First-principles data

[LDA] rutile TiO2 supercell (8 formula units) with 1 Er substituting for Ti and 1 F for O, single-domain Cm phase, lowest-energy configuration sampled, clamped at its stress-free lattice, 0 K, parent rutile axes ordered a ≤ b (remark: the same calculation in r2SCAN+rVV10 missed its lab check; functionals disagree on how polar it is; seems to include a switch that may be irreversible; the cell is polar, so this may be a frozen ferroelectric's response; undoped rutile TiO2 comes out much too soft): P_ind along b (E = 1 MV/cm, stiffer sense) = 6.16 μC/cm², energy storage density at 1 MV/cm along b, in the stiffer direction = 3.02 J/cm³, induced polarisation along the b axis at 1 MV/cm (softer polarity) = 16.95 μC/cm², volumetric capacitive energy density at 1 MV cm⁻¹ along b, for the field sign giving the larger induced polarization = 5.97 J/cm³
[r2SCAN+rVV10 with PBEsol's Born charges and ε∞] La/Na co-substituted Sr4Ti3O10 (Ruddlesden-Popper phase, 2 La and 2 Na replacing Sr in 2 f.u.), lowest arrangement found, stress-free, space group Pc, the ideal Ruddlesden-Popper cell's axes a ≤ b, single domain at 0 K and fixed strain (remark: this method missed its lab check; the Ruddlesden-Popper cell can't hold tilts that may lower it; the cell is polar, so this may be a frozen ferroelectric's response; its symmetry isn't settled; its force constants are noisier than usual): induced polarisation along the b axis at 1 MV/cm (softer polarity) = 7.89 μC/cm², volumetric capacitive energy density at 1 MV cm⁻¹ along b, for the field sign giving the larger induced polarization = 3.65 J/cm³
[LDA] perovskite polymorph of KNbO3, single-domain R3m phase at 0 K, (111) thin film with -2% in-plane biaxial strain, axes apc ≤ bpc ≤ cpc, strain held fixed (remark: the same calculation in r2SCAN+rVV10 missed its lab check; seems to include a switch that may be irreversible; the cell is polar, so this may be a frozen ferroelectric's response; r2SCAN+rVV10 missed a lab check of how strain shifts anatase's soft mode): electric-field-induced polarisation at 1 MV/cm along the softer of the two film-normal directions = 61.82 μC/cm², out-of-plane energy storage density at 1 MV/cm (softer polarity) = 2.67 J/cm³